DFT results

1. A15 Cr3Ge, cobalt substituting for germanium (CoGe), 1/8 substitution: PET-OMat-S (machine-learned potential) substitutional energy 0.7 eV
2. ScHfP2 (R-3m), (11-20) surface, 12.9 Å film: r²SCAN+SOC (remark: doubtful: it includes the strain energy of another functional's geometry) surface energy γ 1.7 J m-2
3. antifluorite dimagnesium germanide, chromium substituting for magnesium (CrMg), 1/32 substitution: r²SCAN cell parameter a 6.357 Å, average distance from the dopant site to its 4 nearest neighbors 2.727 Å, volume change per atom -0.448 %
4. MgCrGaS4 (Imma): HSE06 calculated maximum bandgap in the neighbourhood of the Fermi energy 1.944 eV, calculated HOMO-LUMO energy gap ΔEHL 1.944 eV, maximum spin magnetic moment on a single atom 2.973 μB
5. (11-20) InBSb2 surface (P3m1), slab thickness = 6.1 Å: r²SCAN+D3(BJ) E_vac − E_VBM 4.0 eV
6. (11-20) La4N2O surface (R-3m), slab thickness = 5.4 Å: vdW-DF-cx (remark: doubtful: it includes the strain energy of another functional's geometry) surface energy γ 1.4 J m-2
7. V2Pt9Au (P4/mmm), neutral gold on the vanadium site (Au_V), supercell of 24 atoms: GGA-PBEsol average nearest-neighbor outward relaxation at the defect site 0.050 Å, largest displacement of a host atom 0.081 Å
8. Nb3WSe8, 2D slab: r²SCAN work function Φ 5.6 eV
9. (110) Ta5W3 surface (P4/mmm), slab thickness = 4.6 Å: r²SCAN (remark: doubtful) near-Fermi-level density of states (DOS, window half-width ≈ 0.2 eV) 0.855 states/eV per atom
10. Ti5Si (Cmmm), (100) surface, 9.8 Å film: GGA-PBEsol work function Φ 4.1 eV
11. (110) Ti2WRu surface (P4/mmm), slab thickness = 6.5 Å: MS0 work function Φ 4.6 eV
12. strontium orthogermanate (Fddd): GGA-PBEsol E_form -2.6 eV per atom
13. Ca2Pd3Al4Ge (P-4m2), strontium substituting for calcium (SrCa), 1/8 substitution: LDA near-Fermi-level density of states (DOS, window half-width ≈ 0.4 eV) 0.468 states/eV per atom
14. (100) TlCuBiCl6 surface (C2), slab thickness = 13.8 Å: GGA-PBEsol E_vac − E_CBM 6.2 eV
15. TiTa2C2 (C2/c), nitrogen substituting for carbon (NC), 1/12 substitution: r²SCAN+D3(BJ)-ATM near-Fermi-level density of states (DOS, window half-width ≈ 0.4 eV) 0.471 states/eV per atom
16. B2 PdCu (Pm-3m), sodium substituting for palladium (NaPd), 1/16 substitution: r²SCAN+D3(BJ)+SOC (remark: doubtful: the average over energy may be far from the value at the Fermi level itself, and can even change the other way) near-Fermi-level density of states (DOS, window half-width ≈ 0.4 eV) 0.646 states/eV per atom
17. YVGe (P4/nmm), (001) surface, 7.6 Å film: r²SCAN (remark: doubtful) surface energy γ 0.9 J m-2
18. Cs4BeP2 (R-3m): HISS+SOC me* 0.35 m0
19. TiAlN (I-4m2), vanadium substituting for titanium, 1/10 substitution: r²SCAN+rVV10 near-Fermi-level density of states (DOS, window half-width ≈ 0.4 eV) 0.474 states/eV per atom
20. Al6As5Sb (Pmm2), Ge substituting for Al (site 1 of 4), 1 in 12: GGA-PBEsol substitutional energy 1.4 eV
21. Ti9NbZn2 (P4/mmm), hafnium substituting for titanium (HfTi) (site 2 of 4), 1/18 substitution: r²SCAN+SOC (remark: doubtful: it includes the strain energy of another functional's geometry) substitutional energy 0.2 eV
22. TaZn7 (Fm-3m), aluminum substituting for zinc (AlZn) (next to 12 Zn), 1/28 substitution: HSE06 (remark: doubtful) near-Fermi-level density of states (DOS, window half-width ≈ 0.4 eV) 0.252 states/eV per atom
23. Nb5W4 (I4/mmm): GGA-PBEsol near-Fermi-level density of states (DOS, window half-width ≈ 0.4 eV) 0.749 states/eV per atom
24. TiAl12 (Im-3): PET-OMat-S (machine-learned potential) polycrystalline longitudinal sound velocity 6.532 km/s, transverse elastic wave velocity in the polycrystal 3.368 km/s, Debye temperature ΘD from the average sound velocity 435.5 K